When an O atom (bonded to 2 In and 1 Ga; 3.30 Å from the defect) at an O vacancy (charge 0; the missing O was bonded to 3 In and 1 Zn; nearest metals In at 1.8 Å, In at 2.0 Å, Zn at 2.1 Å, In at 2.6 Å and Ga at 3.3 Å) in amorphous In-Ga-Zn oxide (In:Ga:Zn = 2:1:1) is calculated with r2SCAN (remark: not checked against measurements; a learned potential made the glass; with the core hole its sign may differ), the initial-state O 1s core-level binding energy shift relative to the O average in the defect-free film is 0.00 eV and the O 1s binding energy shift in the initial-state approximation, relative to the same atom without the defect is -0.10 eV.
We ran r2SCAN on an O atom (neighbours Ga at 1.79 Å (which has 4 O), Ga at 1.79 Å (4 O); 2.98 Å from the defect) at an O vacancy (charge +2; the missing O was bonded to 2 In and 2 Zn; nearest metals Zn at 2.3 Å, Zn at 3.1 Å, In at 3.1 Å and In at 3.2 Å) in reduced-density amorphous InGaZnO4 (ρ = 5.24 g cm⁻³) (remark: not checked against measurements; a learned potential made the glass; without the cell's charged background, about 0.2 eV higher per unit of positive charge; with the core hole its sign may differ) and found that its initial-state O 1s core-level binding energy shift relative to the O average in the defect-free film is -0.71 eV and its O 1s binding energy shift in the initial-state approximation, relative to the same atom without the defect is -0.94 eV.
We ran r2SCAN on an O atom (neighbours Ga at 1.85 Å (which has 4 O), In at 2.09 Å (4 O), In at 2.11 Å (3 O); 3.23 Å from the defect) at an O vacancy holding one H (charge -1; as H on metal; the missing O was bonded to 3 In; nearest metals In at 2.1 Å, In at 2.1 Å, In at 3.1 Å, In at 3.6 Å and Ga at 3.7 Å) in amorphous In-Ga-Zn oxide (In:Ga:Zn = 10:1:1) (remark: not checked against measurements; a learned potential made the glass; it may ionize in a larger cell; metals trap two of the electrons, and in HSE06 such forms are almost never as stable as charge +1; includes a lasting rearrangement of the glass; without the cell's charged background, about 0.2 eV higher per unit of positive charge; with the core hole its sign may differ) and found that its initial-state O 1s core-level binding energy shift relative to the O average in the defect-free film is 0.34 eV and its O 1s binding energy shift in the initial-state approximation, relative to the same atom without the defect is -0.51 eV.
We ran r2SCAN on an O atom (bonded to 2 Ga and 1 Zn; 2.61 Å from the defect) at interstitial H (charge -1; as a hydroxyl; nearest metals Zn at 2.3 Å, Ga at 2.4 Å, Zn at 2.9 Å, In at 2.9 Å and Ga at 3.0 Å) in amorphous 1:2:1 indium-gallium-zinc oxide (remark: not checked against measurements; a learned potential made the glass; metals trap two of the electrons, and in HSE06 such forms are almost never as stable as charge +1; includes a lasting rearrangement of the glass; without the cell's charged background, about 0.2 eV higher per unit of positive charge; with the core hole its sign may differ) and found that its initial-state O 1s core-level binding energy shift relative to the O average in the defect-free film is 0.29 eV and its O 1s binding energy shift in the initial-state approximation, relative to the same atom without the defect is 0.08 eV.
We ran r2SCAN on an O atom (of a hydroxyl; neighbours In at 2.18 Å (which has 6 O), In at 2.35 Å (6 O), In at 2.36 Å (6 O); H at 0.974 Å; 0.97 Å from the defect) at interstitial H (charge +1; as a hydroxyl; nearest metals In at 2.7 Å, In at 2.8 Å, In at 2.9 Å, In at 2.9 Å and In at 3.0 Å) in amorphous 2:3:1 indium-gallium-zinc oxide (remark: not checked against measurements; a learned potential made the glass; without the cell's charged background, about 0.2 eV higher per unit of positive charge; with the core hole its sign may differ) and found that its initial-state O 1s core-level binding energy shift relative to the O average in the defect-free film is 0.96 eV and its O 1s binding energy shift in the initial-state approximation, relative to the same atom without the defect is 1.70 eV.
We ran r2SCAN on an O atom (bonded to 3 Ga; 3.14 Å from the defect) at an O vacancy holding one H (charge -1; as H on metal; the missing O was bonded to 3 Ga; nearest metals Ga at 1.7 Å, Ga at 1.9 Å, Ga at 2.3 Å, Ga at 3.4 Å and Ga at 3.6 Å) in Ga2O3 (amorphous) (remark: not checked against measurements; a learned potential made the glass; metals trap two of the electrons, and in HSE06 such forms are almost never as stable as charge +1; without the cell's charged background, about 0.2 eV higher per unit of positive charge; with the core hole its sign may differ) and found that its initial-state O 1s core-level binding energy shift relative to the O average in the defect-free film is 0.40 eV and its O 1s binding energy shift in the initial-state approximation, relative to the same atom without the defect is -0.20 eV.
We ran r2SCAN on an O atom (bonded to 1 In, 1 Ga and 1 Zn; 3.12 Å from the defect) at an O vacancy holding one H (charge +1; as H on metal; the missing O was bonded to 2 In and 2 Zn; nearest metals Zn at 1.8 Å, Zn at 1.9 Å, In at 2.0 Å, In at 2.6 Å and In at 3.7 Å) in amorphous In-Ga-Zn oxide (In:Ga:Zn = 4:2:3) (remark: not checked against measurements; a learned potential made the glass; without the cell's charged background, about 0.2 eV higher per unit of positive charge; with the core hole its sign may differ) and found that its initial-state O 1s core-level binding energy shift relative to the O average in the defect-free film is -0.22 eV and its O 1s binding energy shift in the initial-state approximation, relative to the same atom without the defect is 0.07 eV.
When an O atom (bonded to 1 In and 3 Zn; 2.82 Å from the defect) at interstitial H (charge +1; as a hydroxyl; nearest metals Zn at 2.3 Å, Zn at 2.3 Å, Zn at 2.5 Å, Zn at 2.5 Å and In at 2.6 Å) in amorphous ternary oxide containing indium and zinc in a mole ratio of 1 to 3 is calculated with r2SCAN (remark: not checked against measurements; a learned potential made the glass; without the cell's charged background, about 0.2 eV higher per unit of positive charge; with the core hole its sign may differ), the initial-state O 1s core-level binding energy shift relative to the O average in the defect-free film is 0.10 eV and the O 1s binding energy shift in the initial-state approximation, relative to the same atom without the defect is 0.02 eV.
We ran r2SCAN on an O atom (neighbours Ga at 1.79 Å (which has 4 O), In at 2.13 Å (5 O), In at 2.17 Å (4 O); 2.68 Å from the defect) at an O vacancy (charge 0; the missing O was bonded to 1 In, 2 Ga and 1 Zn; nearest metals Ga at 1.5 Å, In at 1.9 Å, Zn at 2.0 Å, Ga at 2.4 Å and In at 3.2 Å) in amorphous 2:1:3 indium-gallium-zinc oxide (remark: not checked against measurements; a learned potential made the glass; with the core hole its sign may differ) and found that its initial-state O 1s core-level binding energy shift relative to the O average in the defect-free film is -0.30 eV and its O 1s binding energy shift in the initial-state approximation, relative to the same atom without the defect is 0.31 eV.
We ran r2SCAN on an O atom (bonded to 3 In and 1 Ga; 3.06 Å from the defect) at an O vacancy holding two H (charge +2; as one H on metal and a hydroxyl; the missing O was bonded to 1 In and 2 Ga; nearest metals Ga at 1.7 Å, Ga at 2.2 Å, In at 2.4 Å, In at 3.2 Å and Ga at 3.4 Å) in amorphous ternary oxide containing indium and gallium in a mole ratio of 3 to 1 (remark: not checked against measurements; a learned potential made the glass; includes a lasting rearrangement of the glass; without the cell's charged background, about 0.2 eV higher per unit of positive charge; with the core hole its sign may differ) and found that its initial-state O 1s core-level binding energy shift relative to the O average in the defect-free film is 0.61 eV and its O 1s binding energy shift in the initial-state approximation, relative to the same atom without the defect is 0.20 eV.
When an O atom (bonded to 2 In and 1 Zn; 3.93 Å from the defect) at an O vacancy holding one H (charge -1; as H on metal; the missing O was bonded to 1 In and 2 Ga; nearest metals Zn at 1.7 Å, In at 1.8 Å, In at 2.3 Å, In at 2.4 Å and Ga at 3.5 Å) in amorphous 4:1:1 indium-gallium-zinc oxide is calculated with r2SCAN (remark: not checked against measurements; a learned potential made the glass; metals trap two of the electrons, and in HSE06 such forms are almost never as stable as charge +1; without the cell's charged background, about 0.2 eV higher per unit of positive charge; with the core hole its sign may differ), the initial-state O 1s core-level binding energy shift relative to the O average in the defect-free film is -0.44 eV and the O 1s binding energy shift in the initial-state approximation, relative to the same atom without the defect is -0.13 eV.
We ran r2SCAN on an O atom (bonded to 3 In; 2.68 Å from the defect) at interstitial H (charge -1; as H on metal; nearest metals Ga at 1.6 Å, In at 2.2 Å, Zn at 3.2 Å, Zn at 3.3 Å and Zn at 3.3 Å) in amorphous In-Ga-Zn oxide (In:Ga:Zn = 3:1:2) (remark: not checked against measurements; a learned potential made the glass; usually not the lowest form at this charge; without the cell's charged background, about 0.2 eV higher per unit of positive charge; with the core hole its sign may differ) and found that its initial-state O 1s core-level binding energy shift relative to the O average in the defect-free film is -0.65 eV and its O 1s binding energy shift in the initial-state approximation, relative to the same atom without the defect is 0.06 eV.
When an O vacancy holding one H (charge +1) in amorphous Ga-Zn oxide (Ga:Zn = 1:1) is calculated with r2SCAN (remark: not checked against measurements; a learned potential made the glass; without the cell's charged background, about 0.2 eV higher per unit of positive charge; with the core hole its sign may differ; some sites include a lasting rearrangement of the glass), the initial-state O 1s ⟨EB(with defect) − EB(without defect)⟩ over the same O atoms within 4 Å of the defect (average of 6 sites) is 0.09 eV, the initial-state ΔEB(O 1s) (mean for the defect's O neighbors within 4 Å, referenced to the same atoms in the defect-free cell, lowest of 6 sites) is -0.01 eV and the initial-state ΔEB(O 1s) (mean for the defect's O neighbors within 4 Å, referenced to the same atoms in the defect-free cell, highest of 6 sites) is 0.34 eV.
When an O atom (bonded to 4 In; 3.11 Å from the defect) at an O vacancy (charge 0; the missing O was bonded to 3 In; nearest metals In at 1.9 Å, In at 2.4 Å, In at 3.1 Å, In at 3.7 Å and In at 3.8 Å) in In2O3 (amorphous) is calculated with r2SCAN (remark: not checked against measurements; a learned potential made the glass; the structure isn't a minimum in HSE06; it may ionize in a larger cell; includes a lasting rearrangement of the glass; with the core hole its sign may differ), the initial-state O 1s core-level binding energy shift relative to the O average in the defect-free film is 0.21 eV and the O 1s binding energy shift in the initial-state approximation, relative to the same atom without the defect is 0.14 eV.
We ran r2SCAN on an O atom (bonded to 2 In and 2 Zn; 2.86 Å from the defect) at an O vacancy holding one H (charge -1; as H on metal; the missing O was bonded to 1 In, 1 Ga and 1 Zn; nearest metals Zn at 1.8 Å, In at 2.3 Å, Ga at 2.8 Å, Zn at 3.2 Å and Ga at 3.5 Å) in amorphous 1:3:2 indium-gallium-zinc oxide (remark: not checked against measurements; a learned potential made the glass; metals trap two of the electrons, and in HSE06 such forms are almost never as stable as charge +1; includes a lasting rearrangement of the glass; without the cell's charged background, about 0.2 eV higher per unit of positive charge; with the core hole its sign may differ) and found that its initial-state O 1s core-level binding energy shift relative to the O average in the defect-free film is 0.04 eV and its O 1s binding energy shift in the initial-state approximation, relative to the same atom without the defect is -0.12 eV.
We ran r2SCAN on an O atom (bonded to 4 Zn; 3.22 Å from the defect) at interstitial H (charge -1; as H on metal; nearest metals Ga at 1.6 Å, Zn at 2.6 Å, Zn at 2.9 Å, Zn at 3.0 Å and Zn at 3.0 Å) in amorphous In-Ga-Zn oxide (In:Ga:Zn = 1:1:4) (remark: not checked against measurements; a learned potential made the glass; usually not the lowest form at this charge; without the cell's charged background, about 0.2 eV higher per unit of positive charge; with the core hole its sign may differ) and found that its initial-state O 1s core-level binding energy shift relative to the O average in the defect-free film is 0.14 eV and its O 1s binding energy shift in the initial-state approximation, relative to the same atom without the defect is 0.11 eV.
When an O atom (bonded to 3 In and 1 Zn; 2.82 Å from the defect) at an O vacancy holding one H (charge +1; as H on metal; the missing O was bonded to 1 In and 3 Zn; nearest metals Zn at 1.7 Å, In at 2.2 Å, Zn at 2.4 Å, Zn at 2.5 Å and In at 3.3 Å) in amorphous In-Zn oxide (In:Zn = 1:1) is calculated with r2SCAN (remark: not checked against measurements; a learned potential made the glass; without the cell's charged background, about 0.2 eV higher per unit of positive charge; with the core hole its sign may differ), the initial-state O 1s core-level binding energy shift relative to the O average in the defect-free film is 0.37 eV and the O 1s binding energy shift in the initial-state approximation, relative to the same atom without the defect is 0.07 eV.
We ran r2SCAN on an O atom (bonded to 4 In; 3.50 Å from the defect) at interstitial H (charge -1; as H on metal; nearest metals Ga at 1.8 Å, In at 2.0 Å, Zn at 2.4 Å, In at 2.5 Å and Ga at 2.8 Å) in amorphous 3:2:1 indium-gallium-zinc oxide (remark: not checked against measurements; a learned potential made the glass; usually not the lowest form at this charge; includes a lasting rearrangement of the glass; without the cell's charged background, about 0.2 eV higher per unit of positive charge; with the core hole its sign may differ) and found that its initial-state O 1s core-level binding energy shift relative to the O average in the defect-free film is -0.13 eV and its O 1s binding energy shift in the initial-state approximation, relative to the same atom without the defect is 0.01 eV.
We ran r2SCAN on an O atom (bonded to 3 In and 1 Zn; 3.55 Å from the defect) at an O vacancy (charge +2; the missing O was bonded to 2 In and 1 Zn; nearest metals Zn at 2.1 Å, In at 2.4 Å, In at 2.4 Å, Zn at 3.0 Å and In at 3.3 Å) in amorphous 5:1:6 indium-gallium-zinc oxide (remark: not checked against measurements; a learned potential made the glass; includes a lasting rearrangement of the glass; without the cell's charged background, about 0.2 eV higher per unit of positive charge; with the core hole its sign may differ) and found that its initial-state O 1s core-level binding energy shift relative to the O average in the defect-free film is 0.88 eV and its O 1s binding energy shift in the initial-state approximation, relative to the same atom without the defect is 0.48 eV.
When an O atom (bonded to 1 In and 3 Zn; 2.98 Å from the defect) at an O vacancy (charge 0; the missing O was bonded to 1 In, 1 Ga and 1 Zn; nearest metals Ga at 1.6 Å, Zn at 1.6 Å, In at 2.0 Å, In at 3.5 Å and Ga at 3.6 Å) in amorphous 2:1:2 indium-gallium-zinc oxide is calculated with r2SCAN (remark: not checked against measurements; a learned potential made the glass; with the core hole its sign may differ), the initial-state O 1s core-level binding energy shift relative to the O average in the defect-free film is -0.32 eV and the O 1s binding energy shift in the initial-state approximation, relative to the same atom without the defect is 0.10 eV.
When an O atom (bonded to 3 Ga; 3.02 Å from the defect) at an O vacancy holding one H (charge +1; as H on metal; the missing O was bonded to 1 In and 2 Ga; nearest metals Ga at 1.9 Å, Ga at 2.0 Å, In at 2.3 Å, In at 3.3 Å and Ga at 3.5 Å) in amorphous ternary oxide containing indium and gallium in a mole ratio of 1 to 2 is calculated with r2SCAN (remark: not checked against measurements; a learned potential made the glass; without the cell's charged background, about 0.2 eV higher per unit of positive charge; with the core hole its sign may differ), the initial-state O 1s core-level binding energy shift relative to the O average in the defect-free film is 0.33 eV and the O 1s binding energy shift in the initial-state approximation, relative to the same atom without the defect is 0.06 eV.
When an O atom (bonded to 2 In and 2 Zn; 2.76 Å from the defect) at an O vacancy holding two H (charge 0; as two H on metals; the missing O was bonded to 2 In and 2 Zn; nearest metals In at 2.1 Å, Zn at 2.2 Å, Zn at 2.3 Å, In at 2.3 Å and Zn at 3.3 Å) in amorphous In-Zn oxide (In:Zn = 2:1) is calculated with r2SCAN (remark: not checked against measurements; a learned potential made the glass; with the core hole its sign may differ), the initial-state O 1s core-level binding energy shift relative to the O average in the defect-free film is 0.05 eV and the O 1s binding energy shift in the initial-state approximation, relative to the same atom without the defect is -0.08 eV.
We ran r2SCAN on an O atom (bonded to 1 In and 3 Zn; 2.85 Å from the defect) at an O vacancy (charge +2; the missing O was bonded to 3 In and 1 Zn; nearest metals Zn at 2.1 Å, In at 2.5 Å, In at 2.8 Å, In at 2.9 Å and Zn at 3.2 Å) in amorphous In-Ga-Zn oxide (In:Ga:Zn = 5:1:3) (remark: not checked against measurements; a learned potential made the glass; includes a lasting rearrangement of the glass; without the cell's charged background, about 0.2 eV higher per unit of positive charge; with the core hole its sign may differ) and found that its initial-state O 1s core-level binding energy shift relative to the O average in the defect-free film is 0.23 eV and its O 1s binding energy shift in the initial-state approximation, relative to the same atom without the defect is 0.00 eV.
When an O atom (bonded to 3 In and 1 Zn; 3.88 Å from the defect) at an O vacancy (charge +2; the missing O was bonded to 4 In and 1 Zn; nearest metals Zn at 2.2 Å, In at 2.5 Å, In at 2.6 Å, In at 2.7 Å and In at 2.8 Å) in amorphous In-Zn oxide (In:Zn = 5:1) is calculated with r2SCAN (remark: not checked against measurements; a learned potential made the glass; without the cell's charged background, about 0.2 eV higher per unit of positive charge; with the core hole its sign may differ), the initial-state O 1s core-level binding energy shift relative to the O average in the defect-free film is 0.47 eV and the O 1s binding energy shift in the initial-state approximation, relative to the same atom without the defect is 0.14 eV.
We ran r2SCAN on an O atom (bonded to 4 In; 3.23 Å from the defect) at an O vacancy holding one H (charge -1; as H on metal; the missing O was bonded to 2 In and 1 Ga; nearest metals In at 1.8 Å, In at 2.2 Å, Ga at 2.9 Å, Ga at 3.2 Å and Ga at 3.2 Å) in amorphous In-Ga oxide (In:Ga = 2:1) (remark: not checked against measurements; a learned potential made the glass; it may ionize in a larger cell; metals trap two of the electrons, and in HSE06 such forms are almost never as stable as charge +1; without the cell's charged background, about 0.2 eV higher per unit of positive charge; with the core hole its sign may differ) and found that its initial-state O 1s core-level binding energy shift relative to the O average in the defect-free film is -0.11 eV and its O 1s binding energy shift in the initial-state approximation, relative to the same atom without the defect is -0.04 eV.
When an O atom (bonded to 2 Ga and 1 Zn; to 2 Ga and 2 Zn without the defect; 2.49 Å from the defect) at interstitial H (charge +1; as a hydroxyl; nearest metals Zn at 2.2 Å, Zn at 2.4 Å, Zn at 2.5 Å, Ga at 2.7 Å and Zn at 2.9 Å) in amorphous ternary oxide containing gallium and zinc in a mole ratio of 2 to 1 is calculated with r2SCAN (remark: not checked against measurements; a learned potential made the glass; without the cell's charged background, about 0.2 eV higher per unit of positive charge; with the core hole its sign may differ), the initial-state O 1s core-level binding energy shift relative to the O average in the defect-free film is 0.06 eV and the O 1s binding energy shift in the initial-state approximation, relative to the same atom without the defect is -0.01 eV.
We ran r2SCAN on an O atom (bonded to 1 In and 3 Zn; 3.90 Å from the defect) at an O vacancy holding two H (charge +2; as one H on metal and a hydroxyl; the missing O was bonded to 1 In, 1 Ga and 2 Zn; nearest metals In at 2.0 Å, Zn at 2.2 Å, Zn at 2.4 Å, Ga at 2.6 Å and Zn at 3.5 Å) in amorphous 1:1:2 indium-gallium-zinc oxide (remark: not checked against measurements; a learned potential made the glass; includes a lasting rearrangement of the glass; without the cell's charged background, about 0.2 eV higher per unit of positive charge; with the core hole its sign may differ) and found that its initial-state O 1s core-level binding energy shift relative to the O average in the defect-free film is 0.17 eV and its O 1s binding energy shift in the initial-state approximation, relative to the same atom without the defect is 0.02 eV.